Relaxed structures from a DFT study of the reaction O-InEt2* + H2O → O-InEt(OH)* + C2H6 (co-reactant's ligand exchange; following O-H* + InEt3 → O-InEt2* + C2H6; the grafted In is bonded to one O and one OH of the surface) on α-cristobalite SiO2(101) with 4.9 single silanols per nm²

They can include metastable forms, forms that only their symmetry keeps from distorting, and reference structures, such as a clean host or a free molecule. Many lattices were held, and may come from another functional. Learned potentials proposed many of the starting structures, and made any amorphous part.

A slab (2 C, 21 H, 1 In, 65 O and 32 Si atoms), relaxed in r2SCAN+rVV10 with the first 40 atoms held:
121
Lattice="12.8567 0 0 -2.0524 12.6918 0 0 0 25" pbc="T T F"
H 7.08 2.814 6
H 3.353 5.987 6
H -0.375 9.16 6
H 8.755 12.333 6
H 1.73 0.184 6.474
H 10.859 3.357 6.474
H 7.132 6.53 6.474
H 3.405 9.703 6.474
O 5.86 1.102 7.332
O 2.133 4.275 7.332
O 11.262 7.448 7.332
O 7.535 10.621 7.332
Si 6.589 2.542 7.355
Si 2.862 5.715 7.355
Si -0.866 8.888 7.355
Si 8.264 12.061 7.355
Si 2.254 0.294 7.843
O 9.266 0.518 7.774
Si 11.383 3.467 7.843
O 5.539 3.691 7.774
Si 7.656 6.64 7.843
O 1.812 6.864 7.774
Si 3.929 9.813 7.843
O 10.942 10.037 7.774
O 0 2.816 7.898
O 9.129 5.989 7.898
O 5.402 9.162 7.898
O 1.675 12.335 7.898
Si 5.232 0.017 8.345
O 2.383 1.84 8.29
Si 1.505 3.19 8.345
O 11.512 5.013 8.29
Si 10.634 6.363 8.345
O 7.785 8.186 8.29
Si 6.907 9.536 8.345
O 4.058 11.358 8.29
O 7.806 2.577 8.414
O 4.078 5.75 8.414
O 0.351 8.923 8.414
O 9.48 12.096 8.414
Si 9.108 1.72 8.855
O 10.408 2.677 8.867
Si 5.378 4.894 8.855
O 6.681 5.849 8.865
Si 1.651 8.066 8.854
O 2.956 9.02 8.865
Si 10.776 11.236 8.853
O -0.775 12.19 8.866
O 5.224 0.644 9.838
O 1.522 3.838 9.818
O 10.659 7.007 9.823
O 6.958 10.182 9.818
O 10.535 10.653 10.339
O 8.934 1.151 10.362
O 5.19 4.341 10.362
O 1.466 7.486 10.351
O 0.086 2.157 11.239
O 9.203 5.33 11.223
O 5.458 8.516 11.193
Si 6.263 9.921 11.238
Si 4.542 0.415 11.289
Si 0.855 3.585 11.26
Si 9.982 6.752 11.258
O 1.694 11.702 11.264
O 5.245 11.136 11.549
O -0.18 4.788 11.584
O 8.948 7.95 11.589
O 3.582 1.655 11.658
Si 9.409 1.363 11.899
Si 5.652 4.556 11.901
Si 1.917 7.722 11.89
Si 11.046 10.84 11.866
O -0.353 10.191 12.04
O 10.878 0.77 12.179
O 7.126 3.949 12.154
O 3.396 7.121 12.163
O -1.68 12.404 12.245
O 9.488 2.925 12.295
O 5.777 6.127 12.283
O 2.034 9.282 12.264
O 5.739 0.4 12.399
Si 12.444 1.114 12.387
O 2.012 3.637 12.381
Si 8.675 4.316 12.38
O 11.132 6.773 12.395
Si 4.943 7.503 12.358
O 7.395 9.936 12.393
Si 1.162 10.653 12.408
Si -0.396 5.909 12.735
Si 8.723 9.07 12.739
Si 5.026 12.261 12.682
O 8.345 0.552 12.829
Si 3.327 2.785 12.807
O 0.87 6.912 12.827
O 9.989 10.068 12.831
O 4.604 3.789 12.855
O -0.137 1.788 13.844
O 8.916 5.028 13.83
O 5.205 8.26 13.794
O 1.311 11.297 13.846
H 6.117 8.18 14.121
O 8.357 8.335 14.15
H 5.083 10.515 14.098
O 4.752 11.43 14.105
H 0.786 1.764 14.151
O 2.947 2.16 14.236
H 9.829 4.989 14.155
O -0.74 5.183 14.154
H -0.345 4.316 14.311
H 8.697 7.439 14.274
H 3.614 1.619 14.753
H 2.767 8.166 14.962
In 2.716 11.4 15.306
O 4.665 0.718 15.546
H 1.282 8.598 15.802
C 2.354 8.436 15.935
H 5.267 1.124 16.175
C 3.056 9.66 16.521
H 2.478 7.568 16.591
H 4.137 9.511 16.586
H 2.7 9.889 17.529

A slab (2 C, 21 H, 1 In, 65 O and 32 Si atoms), relaxed in r2SCAN+rVV10 with the first 40 atoms held:
121
Lattice="12.8567 0 0 -2.0524 12.6918 0 0 0 25" pbc="T T F"
H 7.08 2.814 6
H 3.353 5.987 6
H -0.375 9.16 6
H 8.755 12.333 6
H 1.73 0.184 6.474
H 10.859 3.357 6.474
H 7.132 6.53 6.474
H 3.405 9.703 6.474
O 5.86 1.102 7.332
O 2.133 4.275 7.332
O 11.262 7.448 7.332
O 7.535 10.621 7.332
Si 6.589 2.542 7.355
Si 2.862 5.715 7.355
Si -0.866 8.888 7.355
Si 8.264 12.061 7.355
Si 2.254 0.294 7.843
O 9.266 0.518 7.774
Si 11.383 3.467 7.843
O 5.539 3.691 7.774
Si 7.656 6.64 7.843
O 1.812 6.864 7.774
Si 3.929 9.813 7.843
O 10.942 10.037 7.774
O 0 2.816 7.898
O 9.129 5.989 7.898
O 5.402 9.162 7.898
O 1.675 12.335 7.898
Si 5.232 0.017 8.345
O 2.383 1.84 8.29
Si 1.505 3.19 8.345
O 11.512 5.013 8.29
Si 10.634 6.363 8.345
O 7.785 8.186 8.29
Si 6.907 9.536 8.345
O 4.058 11.358 8.29
O 7.806 2.577 8.414
O 4.078 5.75 8.414
O 0.351 8.923 8.414
O 9.48 12.096 8.414
Si 10.779 11.239 8.85
Si 9.105 1.719 8.852
O 10.409 2.673 8.867
Si 5.376 4.895 8.865
O 6.685 5.842 8.865
Si 1.646 8.067 8.852
O 2.958 9.013 8.868
O -0.773 12.193 8.864
O 5.294 0.631 9.836
O 1.544 3.827 9.826
O 10.633 6.991 9.833
O 6.981 10.145 9.832
O 10.561 10.677 10.344
O 8.906 1.142 10.35
O 5.164 4.38 10.387
O 1.391 7.518 10.35
O 0.048 2.165 11.201
O 5.527 8.428 11.214
O 1.745 11.632 11.191
Si 4.594 0.342 11.257
Si 0.864 3.565 11.259
O 9.194 5.329 11.278
Si 9.979 6.75 11.286
Si 6.303 9.847 11.256
O 5.262 11.064 11.527
O 3.598 1.57 11.575
O -0.134 4.784 11.601
O 8.971 7.961 11.644
Si 9.379 1.345 11.885
Si 5.61 4.552 11.941
Si 1.885 7.712 11.878
Si 11.06 10.886 11.871
O 3.357 7.073 12.032
O 10.855 0.749 12.131
O -0.339 10.241 12.072
O 7.09 3.946 12.152
O -1.658 12.456 12.25
O 9.446 2.901 12.294
O 2.013 9.26 12.322
O 5.744 0.308 12.417
Si 12.403 1.132 12.353
O 2.013 3.524 12.398
Si 8.639 4.299 12.408
O 5.683 6.095 12.426
O 11.155 6.754 12.394
Si 4.873 7.5 12.386
O 7.411 9.89 12.431
Si 1.191 10.664 12.392
Si 3.34 2.662 12.743
Si 5.054 12.174 12.671
O 8.34 0.505 12.815
Si -0.386 5.892 12.757
Si 8.78 9.089 12.802
O 10.001 10.144 12.832
O 4.582 3.69 12.857
O 0.872 6.909 12.858
O -0.235 1.844 13.808
O 5.003 8.364 13.751
O 1.396 11.426 13.786
O 8.819 4.96 13.882
H 5.159 10.39 14.016
H 3.153 0.887 14.066
O 3.039 1.851 14.129
O 4.827 11.312 14.08
H 0.665 1.792 14.161
H -0.457 4.22 14.243
O -0.706 5.15 14.169
H 9.723 5.091 14.197
O 8.701 8.438 14.277
H 8.176 7.64 14.391
H 4.219 8.507 14.371
H 5.682 1.61 15.099
H 2.257 8.689 15.083
O 3.081 9.136 15.311
In 2.832 11.167 15.257
H 7.062 0.798 15.847
C 6.059 1.189 16.035
C 5.122 0.127 16.605
H 6.162 2.022 16.739
H 4.121 0.529 16.779
H 3.436 12.42 17.554

A slab (2 C, 21 H, 1 In, 65 O and 32 Si atoms), relaxed in r2SCAN+rVV10 with the first 40 atoms held:
121
Lattice="12.8567 0 0 -2.0524 12.6918 0 0 0 25" pbc="T T F"
H 7.08 2.814 6
H 3.353 5.987 6
H -0.375 9.16 6
H 8.755 12.333 6
H 1.73 0.184 6.474
H 10.859 3.357 6.474
H 7.132 6.53 6.474
H 3.405 9.703 6.474
O 5.86 1.102 7.332
O 2.133 4.275 7.332
O 11.262 7.448 7.332
O 7.535 10.621 7.332
Si 6.589 2.542 7.355
Si 2.862 5.715 7.355
Si -0.866 8.888 7.355
Si 8.264 12.061 7.355
Si 2.254 0.294 7.843
O 9.266 0.518 7.774
Si 11.383 3.467 7.843
O 5.539 3.691 7.774
Si 7.656 6.64 7.843
O 1.812 6.864 7.774
Si 3.929 9.813 7.843
O 10.942 10.037 7.774
O 0 2.816 7.898
O 9.129 5.989 7.898
O 5.402 9.162 7.898
O 1.675 12.335 7.898
Si 5.232 0.017 8.345
O 2.383 1.84 8.29
Si 1.505 3.19 8.345
O 11.512 5.013 8.29
Si 10.634 6.363 8.345
O 7.785 8.186 8.29
Si 6.907 9.536 8.345
O 4.058 11.358 8.29
O 7.806 2.577 8.414
O 4.078 5.75 8.414
O 0.351 8.923 8.414
O 9.48 12.096 8.414
Si 9.109 1.72 8.855
O 10.408 2.678 8.867
Si 5.378 4.894 8.855
O 6.682 5.849 8.865
Si 1.651 8.066 8.853
O 2.956 9.019 8.865
Si 10.777 11.237 8.853
O -0.776 12.191 8.866
O 5.224 0.647 9.837
O 1.521 3.838 9.818
O 10.659 7.006 9.824
O 6.956 10.181 9.819
O 1.464 7.484 10.35
O 10.537 10.654 10.338
O 8.937 1.152 10.363
O 5.191 4.34 10.363
O 0.08 2.161 11.241
O 9.196 5.335 11.224
O 5.449 8.52 11.195
Si 6.258 9.923 11.239
Si 4.539 0.417 11.287
Si 0.853 3.588 11.26
Si 9.978 6.755 11.257
O 1.691 11.704 11.259
O 5.244 11.141 11.55
O -0.181 4.792 11.58
O 8.947 7.955 11.587
O 3.578 1.657 11.656
Si 9.407 1.367 11.9
Si 5.649 4.557 11.903
Si 1.913 7.722 11.889
Si 11.045 10.843 11.866
O -0.354 10.194 12.047
O 10.876 0.775 12.187
O 7.122 3.951 12.161
O 3.39 7.119 12.165
O -1.681 12.408 12.243
O 9.487 2.929 12.292
O 5.773 6.129 12.281
O 2.033 9.283 12.259
O 5.734 0.403 12.398
Si 12.443 1.117 12.39
O 2.008 3.639 12.382
Si 8.671 4.319 12.381
O 11.126 6.773 12.398
Si 4.937 7.504 12.359
O 7.39 9.936 12.396
Si 1.163 10.655 12.405
Si -0.399 5.911 12.733
Si 8.721 9.074 12.738
Si 5.023 12.267 12.682
O 8.342 0.558 12.828
Si 3.323 2.786 12.806
O 0.864 6.917 12.827
O 9.985 10.074 12.83
O 4.599 3.79 12.855
O -0.13 1.788 13.847
O 8.918 5.03 13.832
O 5.197 8.258 13.797
O 1.322 11.301 13.842
H 0.795 1.765 14.146
H 6.107 8.178 14.125
O 8.36 8.336 14.149
H 5.082 10.522 14.098
O 4.747 11.436 14.105
O 2.942 2.158 14.234
H 9.833 4.992 14.151
O -0.738 5.181 14.153
H -0.343 4.313 14.304
H 8.698 7.439 14.269
H 3.61 1.615 14.75
H 2.695 8.205 14.948
In 2.718 11.415 15.308
O 4.685 0.737 15.524
C 2.33 8.461 15.944
H 1.253 8.629 15.865
H 5.138 1.125 16.276
H 4.145 9.509 16.548
C 3.063 9.671 16.517
H 2.481 7.581 16.579
H 2.74 9.9 17.535

A slab (2 C, 21 H, 1 In, 65 O and 32 Si atoms), relaxed in r2SCAN+rVV10 with the first 40 atoms held:
121
Lattice="12.8567 0 0 -2.0524 12.6918 0 0 0 25" pbc="T T F"
H 7.08 2.814 6
H 3.353 5.987 6
H -0.375 9.16 6
H 8.755 12.333 6
H 1.73 0.184 6.474
H 10.859 3.357 6.474
H 7.132 6.53 6.474
H 3.405 9.703 6.474
O 5.86 1.102 7.332
O 2.133 4.275 7.332
O 11.262 7.448 7.332
O 7.535 10.621 7.332
Si 6.589 2.542 7.355
Si 2.862 5.715 7.355
Si -0.866 8.888 7.355
Si 8.264 12.061 7.355
Si 2.254 0.294 7.843
O 9.266 0.518 7.774
Si 11.383 3.467 7.843
O 5.539 3.691 7.774
Si 7.656 6.64 7.843
O 1.812 6.864 7.774
Si 3.929 9.813 7.843
O 10.942 10.037 7.774
O 0 2.816 7.898
O 9.129 5.989 7.898
O 5.402 9.162 7.898
O 1.675 12.335 7.898
Si 5.232 0.017 8.345
O 2.383 1.84 8.29
Si 1.505 3.19 8.345
O 11.512 5.013 8.29
Si 10.634 6.363 8.345
O 7.785 8.186 8.29
Si 6.907 9.536 8.345
O 4.058 11.358 8.29
O 7.806 2.577 8.414
O 4.078 5.75 8.414
O 0.351 8.923 8.414
O 9.48 12.096 8.414
Si 9.109 1.719 8.854
O 10.408 2.677 8.867
Si 5.379 4.894 8.855
O 6.681 5.85 8.866
Si 1.652 8.066 8.853
O 2.956 9.02 8.866
Si 10.777 11.236 8.852
O -0.775 12.191 8.867
O 5.225 0.648 9.836
O 1.52 3.838 9.819
O 10.657 7.008 9.823
O 6.957 10.182 9.819
O 10.538 10.649 10.335
O 8.938 1.145 10.36
O 5.193 4.339 10.362
O 1.468 7.486 10.35
O 0.074 2.173 11.249
O 9.192 5.345 11.232
O 5.452 8.525 11.199
Si 6.26 9.928 11.239
Si 4.54 0.423 11.286
Si 0.852 3.596 11.263
Si 9.977 6.762 11.259
O 1.688 11.712 11.26
O 5.245 11.147 11.546
O -0.175 4.806 11.584
O 8.95 7.967 11.589
O 3.582 1.665 11.653
Si 9.411 1.366 11.896
Si 5.653 4.559 11.902
Si 1.919 7.729 11.888
Si 11.049 10.847 11.861
O -0.352 10.194 12.043
O 10.877 0.771 12.188
O 7.125 3.952 12.164
O 3.394 7.124 12.167
O -1.674 12.413 12.224
O 9.492 2.931 12.278
O 5.777 6.131 12.277
O 2.039 9.291 12.253
O 5.734 0.406 12.399
Si 12.444 1.117 12.39
O 2.01 3.644 12.383
Si 8.675 4.318 12.383
O 11.128 6.783 12.397
Si 4.942 7.506 12.361
O 7.391 9.946 12.396
Si 1.164 10.66 12.403
Si -0.397 5.926 12.735
Si 8.724 9.086 12.739
Si 5.025 12.271 12.679
O 8.343 0.564 12.827
Si 3.325 2.791 12.805
O 0.867 6.931 12.829
O 9.988 10.085 12.83
O 4.601 3.797 12.855
O 8.925 5.012 13.84
O 5.205 8.254 13.801
O 1.319 11.3 13.843
O -0.129 1.77 13.853
H 0.799 1.754 14.148
H 6.116 8.172 14.127
H 5.097 10.53 14.103
O 4.752 11.441 14.103
O 2.946 2.161 14.233
H 9.841 4.975 14.155
O -0.742 5.204 14.157
O 8.36 8.357 14.154
H -0.305 4.365 14.345
H 8.736 7.481 14.305
H 3.616 1.621 14.749
H 2.732 8.185 14.967
In 2.722 11.409 15.301
O 4.679 0.729 15.528
H 1.275 8.608 15.861
C 2.352 8.45 15.956
H 5.195 1.124 16.234
C 3.069 9.673 16.522
H 2.503 7.579 16.603
H 4.151 9.521 16.568
H 2.733 9.908 17.535

A slab (2 C, 21 H, 1 In, 65 O and 32 Si atoms), relaxed in r2SCAN+rVV10 with the first 40 atoms held:
121
Lattice="12.8567 0 0 -2.0524 12.6918 0 0 0 25" pbc="T T F"
H 7.08 2.814 6
H 3.353 5.987 6
H -0.375 9.16 6
H 8.755 12.333 6
H 1.73 0.184 6.474
H 10.859 3.357 6.474
H 7.132 6.53 6.474
H 3.405 9.703 6.474
O 5.86 1.102 7.332
O 2.133 4.275 7.332
O 11.262 7.448 7.332
O 7.535 10.621 7.332
Si 6.589 2.542 7.355
Si 2.862 5.715 7.355
Si -0.866 8.888 7.355
Si 8.264 12.061 7.355
Si 2.254 0.294 7.843
O 9.266 0.518 7.774
Si 11.383 3.467 7.843
O 5.539 3.691 7.774
Si 7.656 6.64 7.843
O 1.812 6.864 7.774
Si 3.929 9.813 7.843
O 10.942 10.037 7.774
O 0 2.816 7.898
O 9.129 5.989 7.898
O 5.402 9.162 7.898
O 1.675 12.335 7.898
Si 5.232 0.017 8.345
O 2.383 1.84 8.29
Si 1.505 3.19 8.345
O 11.512 5.013 8.29
Si 10.634 6.363 8.345
O 7.785 8.186 8.29
Si 6.907 9.536 8.345
O 4.058 11.358 8.29
O 7.806 2.577 8.414
O 4.078 5.75 8.414
O 0.351 8.923 8.414
O 9.48 12.096 8.414
Si 9.109 1.722 8.849
O 10.409 2.679 8.863
Si 5.377 4.889 8.852
O 6.678 5.848 8.867
Si 1.651 8.07 8.858
O 2.959 9.016 8.869
Si 10.773 11.239 8.85
O -0.772 12.184 8.869
O 5.284 0.626 9.837
O 1.559 3.833 9.82
O 10.686 7.006 9.821
O 6.886 10.159 9.838
O 8.941 1.158 10.348
O 5.176 4.282 10.336
O 10.496 10.68 10.34
O 1.455 7.543 10.382
O 0.144 2.095 11.195
O 9.173 5.344 11.179
Si 9.995 6.737 11.247
Si 4.643 0.35 11.29
Si 0.896 3.529 11.252
O 5.479 8.529 11.346
Si 6.268 9.953 11.317
O 1.824 11.609 11.251
O 3.583 1.54 11.59
O -0.154 4.712 11.579
O 8.994 7.951 11.586
O 5.279 11.161 11.705
Si 9.425 1.395 11.875
Si 5.657 4.476 11.87
Si 1.897 7.68 11.932
O -0.333 10.204 11.921
Si 11.047 10.839 11.852
O 10.893 0.77 12.123
O 7.143 3.893 12.104
O 9.569 2.969 12.235
O 5.749 6.047 12.228
O 3.383 7.104 12.173
Si 8.68 4.31 12.333
O -1.669 12.387 12.296
O 5.77 0.399 12.438
Si 12.447 1.1 12.359
O 2.05 3.551 12.385
O 11.145 6.694 12.388
Si 4.944 7.43 12.407
O 7.478 9.951 12.391
Si 1.153 10.661 12.383
O 1.935 9.209 12.488
Si 3.361 2.662 12.737
Si -0.399 5.814 12.736
Si 8.767 9.055 12.75
O 8.364 0.672 12.827
O 4.627 3.67 12.825
O 0.868 6.822 12.851
O 10.061 10.027 12.853
Si 5.085 12.306 12.862
O -0.163 1.838 13.799
O 8.886 5.039 13.784
O 1.228 11.327 13.836
O 5.155 7.974 13.934
H 0.748 1.791 14.129
O 3.011 1.918 14.145
O -0.723 5.052 14.141
H 3.3 0.995 14.215
H -0.47 4.119 14.191
H 9.773 4.948 14.161
H 8.672 7.358 14.201
H 6.068 8.152 14.208
O 8.427 8.293 14.15
O 5.047 11.746 14.349
H -1.235 8.544 14.505
H 4.44 11.031 14.685
H 4.047 9.052 14.939
In 1.617 9.819 15.219
O 3.606 9.824 15.336
H -0.486 7.217 15.407
C -0.985 8.183 15.505
H 10.925 8.013 16.03
C -0.134 9.181 16.281
H -0.671 10.119 16.452
H 0.183 8.79 17.25
